Compound & Space group & System & Functional & Result & observed \\
\hline
δ-Pd$_{2}$Al$_{3}$ & P-3m1 & substitutional W on the Al site (W$_\text{Al}$) (6-fold site), doped with 5.56% tungsten & PBEsol & density of states within about 0.4 eV of the Fermi level 0.379 states/eV per atom & - \\
Nb$_{2}$Ru$_{3}$Ni$_{3}$Al$_{4}$ & P1 & - & optPBE-vdW & density of states within about 0.4 eV of the Fermi level 0.561 states/eV per atom & - \\
HfRh$_{2}$Ga & I4/mmm & neutral Hf-site vacancy (V$_\text{Hf}$), 32-atom supercell & mTASK & density of states within about 0.4 eV of the Fermi level 0.311 states/eV per atom & - \\
AgLiMnAsTe4 & I-4 & - & PBEsol & density of states within about 0.4 eV of the Fermi level 0.295 states/eV per atom; spin polarisation near the Fermi level 48.31 %; largest spin moment on one atom 3.664 μB; energy of mixing from AgLi2AsTe4 and AgMn2AsTe4 in the I-42m structure -47.72 meV/atom & - \\
AgCuPS$_{4}$ & I-4 & substitutional As on the P site (As$_\text{P}$), 1 in every 5 substituted & HSE06 & density of states within about 0.4 eV of the Fermi level 0.484 states/eV per atom & - \\
B2 nickel monoaluminide & - & substitutional vanadium on the Al site, 1 in every 16 substituted & PBEsol+SOC & density of states within about 0.4 eV of the Fermi level 0.542 states/eV per atom; net spin moment of the cell 1.122 μB; largest spin moment on one atom 0.568 μB; largest orbital moment on one atom, in size 0.011 μB & - \\
Nb4V2CN5 & P3m1 & As substituting for N (site 4 of 5), 1 in 20 & r2SCAN+SOC & density of states within about 0.4 eV of the Fermi level 0.368 states/eV per atom & - \\
Si4C3Ge & Amm2 & - & r2SCAN+D3(BJ) & density of states within about 0.4 eV of the Fermi level 0.097 states/eV per atom & - \\
Hf$_{3}$C$_{2}$Si & P6$_{3}$/mmc & substitutional Ge on the Si site (Ge$_\text{Si}$), doped with 12.5% germanium & PBEsol & density of states within about 0.4 eV of the Fermi level 0.262 states/eV per atom & - \\
Hf$_{5}$AlSn$_{2}$ & C2/c & neutral Hf-site vacancy (V$_\text{Hf}$) (15-fold site), 32-atom supercell & r2SCAN & density of states within about 0.4 eV of the Fermi level 0.761 states/eV per atom & - \\
PuPd$_{2}$Si$_{2}$ & Fmmm & neutral N interstitial (N$_\text{i}$), 30-atom supercell & r2SCAN & density of states within about 0.4 eV of the Fermi level 0.855 states/eV per atom; spin polarisation near the Fermi level 6.00 %; net spin moment of the cell 0.786 μB; largest spin moment on one atom 4.949 μB & - \\
Hf$_{2}$ZrTaS$_{8}$ & C2/m & - & SOGGA & density of states within about 0.4 eV of the Fermi level 0.303 states/eV per atom & - \\
MoRu$_{5}$ & P-6m2 & - & HSE06 & density of states within about 0.4 eV of the Fermi level 0.725 states/eV per atom & - \\
SrCa3Pt2Cu2Al8 & Cm & - & PBEsol & density of states within about 0.4 eV of the Fermi level 0.406 states/eV per atom; energy of mixing from Sr2PtCuAl4 and Ca2PtCuAl4 in the Amm2 structure 6.226 meV/atom & - \\
ordered V$_{3}$W$_{0.5}$Mo$_{0.5}$ & Amm2 & substitutional Fe on the Mo site (Fe$_\text{Mo}$), 1 in every 4 substituted & PBEsol & density of states within about 0.4 eV of the Fermi level 1.191 states/eV per atom & - \\
La4RhGa3 & Pmm2 & neutral La vacancy (next to 5 Ga and 2 Rh), 32-atom cell & PBEsol & density of states within about 0.4 eV of the Fermi level 0.963 states/eV per atom & - \\
SrScSb & P4/nmm & - & mBEEF & density of states within about 0.4 eV of the Fermi level 0.876 states/eV per atom & - \\
Sc$_{4}$RhPd$_{2}$In & R-3m & - & HSE06 & density of states within about 0.4 eV of the Fermi level 0.431 states/eV per atom & - \\
YSc$_{6}$Se$_{8}$ & I4/mmm & substitutional Cl on the Se site (Cl$_\text{Se}$) (6-fold site), 1 in every 16 substituted & r2SCAN+SOC & density of states within about 0.4 eV of the Fermi level 0.429 states/eV per atom & - \\
Mg9In4 & I4/m & - & r2SCAN+SOC & density of states within about 0.4 eV of the Fermi level 0.355 states/eV per atom & - \\
Au$_{4}$Ag$_{3}$Al & P4/mmm & - & r2SCAN+D3(BJ) & density of states within about 0.4 eV of the Fermi level 0.259 states/eV per atom & - \\
Pd$_{3}$Sn$_{2}$S$_{2}$ & I2$_{1}$3 & substitutional Sb on the Sn site (Sb$_\text{Sn}$), 1 in every 8 substituted & r2SCAN & density of states within about 0.4 eV of the Fermi level 0.329 states/eV per atom & - \\
hexagonal magnesium diboride & - & substitutional Be on the Mg site (Be$_\text{Mg}$), 1 in every 24 substituted & optB86b-vdW & density of states within about 0.4 eV of the Fermi level 0.216 states/eV per atom & - \\
Sr$_{2}$Pt$_{4}$PdGa$_{3}$ & P-4m2 & substitutional Cd on the Ga site (Cd$_\text{Ga}$) (8-fold site), 1 in every 12 substituted & r2SCAN-L & density of states within about 0.4 eV of the Fermi level 0.419 states/eV per atom & - \\
FePd$_{3}$ & P6$_{3}$/mmc & - & PBEsol & density of states within about 0.4 eV of the Fermi level 0.875 states/eV per atom; spin polarisation near the Fermi level -41.92 %; largest spin moment on one atom 3.288 μB & FePd3 (phase not stated): ordered moment 3 μB (for Fe) \\
Sc$_{4}$PtAu$_{2}$Zn & R-3m & - & HSE06 & density of states within about 0.4 eV of the Fermi level 0.489 states/eV per atom & - \\
Hf$_{4}$Zr$_{2}$C$_{5}$ & R-3m & substitutional vanadium on the Hf site (site 1 of 2), 1 in every 12 substituted & PBEsol & density of states within about 0.4 eV of the Fermi level 0.427 states/eV per atom & - \\
AuAgIn & I4mm & - & WC & density of states within about 0.4 eV of the Fermi level 0.279 states/eV per atom & - \\
La3Cu & Pnma & K substituting for La (15-fold site), 1 in 24 & PBEsol & density of states within about 0.4 eV of the Fermi level 1.306 states/eV per atom & - \\
ordered Hf$_{3.5}$Zr$_{0.5}$N$_{3}$ & Pm & neutral O interstitial (O$_\text{i}$), 28-atom supercell & r2SCAN & density of states within about 0.4 eV of the Fermi level 0.311 states/eV per atom & - \\
SnSi$_{5}$ & Cmc2$_{1}$ & neutral Sn self-interstitial (Sn$_\text{i}$), 36-atom supercell & WC & density of states within about 0.4 eV of the Fermi level 0.200 states/eV per atom & - \\
ordered Ge$_{3.5}$Si$_{2.5}$C & R3m & - & vdW-DF3-opt2 & density of states within about 0.4 eV of the Fermi level 0.097 states/eV per atom & - \\